First-principles data

chalcopyrite BeSiAs2(110) surface, 3.8 Å thick by DFT (r2SCAN) => ⟨dNN⟩ 2.222 Å, film thickness t from the outermost nuclear positions 2.423 Å, shortest nearest-neighbor distance 2.184 Å
MnZnTe2, (10-10) film, about 11 Å thick, with Se for the outermost Te by DFT (PBE) => ⟨dNN⟩ 2.782 Å, height difference Δz between the highest and lowest atoms 9.120 Å, substituent–host NN distance in the slab 2.685 Å
PdTa2S3Se3 (Cm), 2D form, number of layers: 2 by PBE+D3(BJ) => ⟨dNN⟩ 2.452 Å, height difference Δz between the highest and lowest atoms 9.727 Å, average spacing between adjacent layers 5.945 Å
stranskiite (CuZn2As2O8), (001) facet, 6.3 Å thick by DFT (r2SCAN) => ⟨dNN⟩ 1.743 Å, film thickness t from the outermost nuclear positions 4.799 Å, shortest nearest-neighbor distance 1.668 Å
AuCu3-type lanthanum tristannide(111) surface, 10.9 Å thick by DFT (PBEsol) => ⟨dNN⟩ 3.206 Å, film thickness t from the outermost nuclear positions 8.191 Å, shortest nearest-neighbor distance 3.163 Å
chlorargyrite (silver chloride), (001) facet, 11.2 Å thick by DFT (PBE) => ⟨dNN⟩ 2.771 Å, film thickness t from the outermost nuclear positions 8.558 Å, shortest nearest-neighbor distance 2.744 Å
hcp Rh (P63/mmc), (0001) surface, 4.4 Å film by DFT (PBE) => ⟨dNN⟩ 2.646 Å, film thickness t from the outermost nuclear positions 2.125 Å, shortest nearest-neighbor distance 2.646 Å
GeBi2Se2Te2 (R3m), 2D form, number of layers: 2 by rev-vdW-DF2 => ⟨dNN⟩ 2.928 Å, height difference Δz between the highest and lowest atoms 24.64 Å, average spacing between adjacent layers 13.68 Å
LiRuGa2(110) surface (Fm-3m), 10.7 Å thick by DFT (PBE) => ⟨dNN⟩ 2.578 Å, film thickness t from the outermost nuclear positions 9.006 Å, shortest nearest-neighbor distance 2.511 Å
Pb2SSe(11-20) surface (R-3m), 6.4 Å thick by DFT (PBE) => ⟨dNN⟩ 2.918 Å, film thickness t from the outermost nuclear positions 4.287 Å, shortest nearest-neighbor distance 2.869 Å
AlFe2Si(110) surface (Fm-3m), 3.9 Å thick by DFT (PBEsol) (remark: doubtful) => ⟨dNN⟩ 2.411 Å, film thickness t from the outermost nuclear positions 2.718 Å, shortest nearest-neighbor distance 2.373 Å
L10 NiCu(101) surface, 12.0 Å thick by DFT-LDA => ⟨dNN⟩ 2.420 Å, film thickness t from the outermost nuclear positions 10.05 Å, shortest nearest-neighbor distance 2.378 Å
ScAl2P3(11-20) surface (P-6m2), 3.6 Å thick by DFT (PBE) => ⟨dNN⟩ 2.416 Å, film thickness t from the outermost nuclear positions 2.657 Å, shortest nearest-neighbor distance 2.375 Å
cubic lead fluoride(111) surface, 10.4 Å thick by DFT (PBE) => ⟨dNN⟩ 2.515 Å, film thickness t from the outermost nuclear positions 8.251 Å, shortest nearest-neighbor distance 2.501 Å
WTa3O8(010) surface (Cmmm), 10.6 Å thick by DFT (PBE) => ⟨dNN⟩ 1.987 Å, film thickness t from the outermost nuclear positions 9.909 Å, shortest nearest-neighbor distance 1.894 Å
Ge2MnTe4 (R3m), 2D form, 1L nanosheet by rev-vdW-DF2 => ⟨dNN⟩ 2.742 Å, height difference Δz between the highest and lowest atoms 10.65 Å, a-axis length 3.980 Å
Hf4CN3(11-20) surface (R-3m), 4.8 Å thick by DFT (PBEsol) => ⟨dNN⟩ 2.190 Å, film thickness t from the outermost nuclear positions 3.295 Å, shortest nearest-neighbor distance 2.157 Å
MoGeSi(110) surface (I4mm), 11.5 Å thick by DFT (PBEsol) => ⟨dNN⟩ 2.564 Å, film thickness t from the outermost nuclear positions 9.378 Å, shortest nearest-neighbor distance 2.494 Å
β-Sn3N4 (P63/m), (0001) surface, 8.6 Å film by DFT (r2SCAN) => ⟨dNN⟩ 2.009 Å, film thickness t from the outermost nuclear positions 7.603 Å, shortest nearest-neighbor distance 1.951 Å
Co2NiSi6 (Immm), (001) surface, 11.2 Å film by DFT-LDA => ⟨dNN⟩ 2.280 Å, film thickness t from the outermost nuclear positions 9.440 Å, shortest nearest-neighbor distance 2.240 Å
CoAuTl2Al2 (R-3m), (11-20) surface, 6.3 Å film by DFT (PBE) => ⟨dNN⟩ 2.547 Å, film thickness t from the outermost nuclear positions 5.177 Å, shortest nearest-neighbor distance 2.307 Å
CuAl3(110) surface (P4/mmm), 3.9 Å thick by DFT (PBEsol) => ⟨dNN⟩ 2.608 Å, film thickness t from the outermost nuclear positions 2.111 Å, shortest nearest-neighbor distance 2.535 Å
LiAuSn (P63/mmc), (11-20) surface, 7.1 Å film by DFT (PBE) => ⟨dNN⟩ 2.803 Å, film thickness t from the outermost nuclear positions 5.133 Å, shortest nearest-neighbor distance 2.716 Å
PbCdTe2(11-20) surface (R-3m), 9.0 Å thick by DFT (PBE) => ⟨dNN⟩ 2.875 Å, film thickness t from the outermost nuclear positions 7.691 Å, shortest nearest-neighbor distance 2.793 Å